crystal	space group	system	theory	remark	result
Hf–N hydrolysis step in wet etching of surface-oxidized hafnium nitride by pure water (HfF₃-NH₂ cluster)	-	hydrolysis in pure H₂O, 3 explicit waters in addition to the reactants	B3LYP-D4/C-PCM	this method missed its lab check; the metal has fewer neighbors than in many solids, so may react far more easily than its film; the metal may hold too few waters; ωB97M-V's barriers on metals are below measured ones	free energy rise between the two structures that determine the ωB97M-V barrier (25 °C) 55.7 kJ/mol
clean Si-Co-Si trilayer-terminated CoSi₂(111)	-	surface Co atom (bonded to 7 Si, and to Si of the adsorbate; 0.4 Å below the adsorbate-free surface's top heavy atom) beside reacted SiBr4 (split into Br2Si (on Co and Si) and 2 × Br (on Co and Si)), adsorbate coverage of 0.91 per nm²	r2SCAN ΔSCF on r2SCAN+rVV10 geometries	its lab check passed, but had no case like this; other products may be lower	Co 2p3/2 relative binding energy (substrate line set to zero) 0.09 eV; initial-state component of the Co 2p3/2 binding energy shift with respect to the substrate line 0.21 eV; screening component of the substrate-referenced cobalt 2p3/2 binding-energy shift -0.12 eV
wurtzite-structure GaN containing 8.33 at.% lithium and 16.7 at.% titanium relative to total cations	-	σ = 0, monodomain, single SQS configuration, Ga₃₆Ti₈Li₄N₄₈	r2SCAN+rVV10	-	clamped-ion e33 -0.95 C/m²; internal-relaxation part of the piezoelectric stress coefficient e33 2.02 C/m²; C33 (clamped-ion) 417 GPa
Ta₂C	P3̄m1	F bound to the Ta vacancy, F neighboring 3 Ta, incl. Ta vacancy formation, μ_F from F₂(g), μ_Ta from pure Ta	RPBE on rescaled r2SCAN geometries	not checked against measurements	solution energy without ZPE correction 1.93 eV; ZPE-corrected solution energy (ZPE from r2SCAN) 1.97 eV
reaction Hf(cyclo[CCHCHCHCH])(CH3)2(Cp)* → Hf(CH3)2(Cp)* + cyclo[CCHCHCHCH]* on Si-terminated HfSi(210) (axes b < c < a)	-	-	RPBE//rev-vdW-DF2	this method puts whole depositions too far uphill; an adsorbate's ring lies on the surface, and has nearly left its metal	surface reaction energy ΔE, each adsorbate in its own cell -0.85 eV
6-layer stack of BN in Ab Bc Ab Ca Bc Ca stacking	-	bottom-up stacking notation, uppercase anions	HSE06 on r2SCAN+rVV10 geometries	not checked against measurements	energy of the top of the valence band measured from the vacuum level on the upper side, at 0.95 of the distance from Γ to K -6.556 eV; proportion of the valence-band-edge state localised in layer 1 from the bottom 0.00 %; proportion of the valence-band-edge state localised in layer 2 from the bottom 0.00 %; proportion of the valence-band-edge state localised in layer 3 from the bottom 0.00 %; proportion of the valence-band-edge state localised in layer 4 from the bottom 8 %; proportion of the valence-band-edge state localised in layer 5 from the bottom 76 %
Si(100)-(2×1):F with one F per dimer atom	-	etch step F2(g) → F (on a further Si) + F (on the site's neighbour Ge and the site's own Si), with the surface's Ge-Si (the named bond) parted (the first reaction of F2 near the Si-Ge back bond of (*Ge)2(*GeF)SiF; Ge in place of three of the site's Si neighbours), simulation cell of 1.18 nm²	r2SCAN+rVV10	not checked against measurements	binding energy of the reactant to the surface (negative if bound) -0.20 eV; reaction energy from separated reactants to product -5.86 eV
a-Al₂O₃ (7.2 F/nm²)	-	surface Al atom (bonded to F and 4 O, and to Cl of the adsorbate; 1.9 Å below the adsorbate-free surface's top heavy atom) beside intact adsorbed SiHCl3, adsorbate coverage of 0.90 per nm²	r2SCAN on r2SCAN+rVV10 geometries	one small patch, and a learned potential made the glass; the surface is metastable, as it has a lower form; at best metastable, as a reacted form is lower	Al Bader charge (ground state) 2.52 e; Bader atomic charge q(Al) in the core-hole final state, hole charge counted 2.92 e
amorphous indium gallium zinc oxide with an atomic ratio of In:Ga:Zn = 5:1:6	-	O atom (bonded to 1 In and 3 Zn; 3.91 Å from the defect) at an O vacancy (charge 0; the missing O was bonded to 3 In and 1 Zn; nearest metals Zn at 1.6 Å, In at 2.1 Å, In at 2.3 Å, In at 2.8 Å and In at 2.9 Å)	r2SCAN	such values missed their lab check; a learned potential made the glass	NQCC C_Q for ¹⁷O -1.45 MHz; quadrupole asymmetry parameter η 0.74
bare tetragonal SrTiO3(001), SrO-ended	-	ordered monolayer of the thiol C12H26S (R-SH → RS* + H*, R = dodecyl, H* on a surface anion), surface density 3.3 molecules per nm², 1 in each cell	optB88-vdW on rev-vdW-DF2 geometries	not checked against measurements	energy change per molecule on reaction of the gas with the uncoated surface (negative if energy is released) -2.67 eV
initially bare ZrN(100), after adsorbing 2.4 S per nm²	-	reaction H2S(g) → S(surface) + H2(g), 0.84 nm² cell	r2SCAN+rVV10	not checked against measurements	cumulative average reaction energy up to this coverage, starting from zero -1.72 eV
RuSi	Pm3̄m	vacancy-mediated gold diffusion, replacing silicon, with a silicon-site vacancy as its partner	RPBE on r2SCAN geometries	not checked against measurements; may not be converged with the cell's size	binding energy of the solute–vacancy pair (positive values mean binding) -0.05 eV
amorphous In-Ga oxide (In:Ga = 1:1)	-	O atom (bonded to 2 In and 1 Ga; 3.17 Å from the defect) at an O vacancy holding one H (charge -1; as H on metal; the missing O was bonded to 2 In and 2 Ga; nearest metals Ga at 2.3 Å, In at 2.3 Å, Ga at 2.5 Å, In at 2.7 Å and Ga at 2.8 Å)	LAK on r2SCAN geometries	such values missed their lab check; a learned potential made the glass; it may ionize in a larger cell; metals trap two of the electrons, and in HSE06 such forms are almost never as stable as charge +1	NQCC C_Q for ¹⁷O 4.40 MHz
β-Si₃N₄	P6₃/m	complex of a magnesium-for-silicon substitution and an interstitial oxygen atom, charge -1, spin 1/2, about Cs symmetry, nucleus: O with 1 N at 1.34 Å and 1 Mg at 2.25 Å, part of the defect and with the most spin	HSE06	-	a_iso(¹⁷O) -40.2 MHz; ¹⁷O dipolar hyperfine coupling T (A∥ = a_iso + 2T) -102 MHz; C_Q(¹⁷O) 16.7 MHz; η 0.37; Voronoi atomic spin population ρ 0.595 electrons; spin-up minus spin-down s occupation in the atom's PAW sphere 0.009 electrons
clean (111) surface of Pt	-	reaction MoOCl4 → MoOCl3* + Cl* (dissociative adsorption), A = 1.07 nm² per surface cell	r2SCAN+rVV10	its electronic state is in doubt; the saddle covers only a later part of the step	Bader charge of the reacting Mo atom at the transition state 2.06 e; Bader charge of the reacting Cl atom at the transition state -0.38 e
amorphous HfO₂ with 6.7 OH/nm²	-	band of the Hf-Cl stretch of Cl bonded to Hf (one mode per cell) at the reacting site after the step O-H* + O-HfCl3* → (O)2HfCl2* + HCl (earlier: HfCl4 binds at O-H and loses Cl as HCl), in-plane cell area of 1.2 nm²	PBEsol	one small patch, and a learned potential made the glass; the product may have lower forms	avg. bond length (stretching bonds) 2.420 Å